Co6 Fe1 V1 (space group P6̄m2)
functional: GGA-PBEsol
remark: doubtful
lowest zone-center optical phonon frequency (negative if imaginary): 144.8 cm^-1

B3 F1 Mg5 O9 (space group Cm)
functional: SevenNet-l3i5+D3(BJ) (machine-learned potential)
lowest zone-center optical phonon frequency (negative if imaginary): -64.64 cm^-1

Cu7 Ni2 (space group P3̄1m)
functional: EAM (force field)
lowest zone-center optical phonon frequency (negative if imaginary): 96.15 cm^-1

Co1 Mo1 Si1 (space group F4̄3m)
functional: GGA-PBEsol
lowest zone-center optical phonon frequency (negative if imaginary): 275.8 cm^-1

Sn7Pb6Si (space group R3m)
functional: PET-MAD-S 1.6 (machine-learned potential)
lowest zone-center optical phonon frequency (negative if imaginary): 14.90 cm^-1

HfSn2PtSe8 (space group P2/m)
functional: vdW-DF2
lowest zone-center optical phonon frequency (negative if imaginary): -25.79 cm^-1

Ni1 O6 V1 Y2 (space group R3̄)
functional: MACE-MPA-0 (machine-learned potential)
lowest zone-center optical phonon frequency (negative if imaginary): -48.37 cm^-1

C4H12Br4FeP (space group F-43m), +2% biaxial strain in the (001) plane, other dimensions held
functional: rVV10
lowest zone-center optical phonon frequency (negative if imaginary): 37.88 cm^-1

LaCuGe (space group P-6m2), -0.75% biaxial strain in the (0001) plane
functional: r²SCAN
lowest zone-center optical phonon frequency (negative if imaginary): 105.0 cm^-1

Ca2 Sb2 Sr2 Te1 (space group I4/mmm)
functional: GGA-PBEsol
lowest zone-center optical phonon frequency (negative if imaginary): -45.38 cm^-1

Ba4 O9 Ta2 (space group P6₃/m), -1.2% strain applied along the [11̄00] axis
functional: r²SCAN
lowest zone-center optical phonon frequency (negative if imaginary): 37.39 cm^-1
orientationally averaged electronic relative permittivity εr,∞: 3.636
direction-averaged n(0): 1.907

La5 Pb4 (space group C2/m)
functional: GGA-PBEsol
lowest zone-center optical phonon frequency (negative if imaginary): 34.70 cm^-1

Ag2 Al2 Co1 Cu1 Ti2 (space group P4̄m2)
functional: PET-OMat-S (machine-learned potential)
lowest zone-center optical phonon frequency (negative if imaginary): 51.24 cm^-1

Ge1 Ni2 Pt2 Si1 (space group P4mm)
functional: MACE-MPA-0 (machine-learned potential)
lowest zone-center optical phonon frequency (negative if imaginary): 71.18 cm^-1

Ag1 Pd1 Sr2 (space group P4/mmm)
functional: MACE-MPA-0 (machine-learned potential)
lowest zone-center optical phonon frequency (negative if imaginary): 56.27 cm^-1

Ta1 V7 (space group I4/mmm)
functional: r²SCAN
lowest zone-center optical phonon frequency (negative if imaginary): 118.8 cm^-1